Computed values

mBEEF run on Sn₃Pb₅O₁₂ [P1, triclinic] (remark: doubtful: it includes the strain energy of another functional's geometry) finished: ΔE_mix vs. P21/c Pb₂O₃ and P21/c Sn₂O₃ = -69.48 meV/atom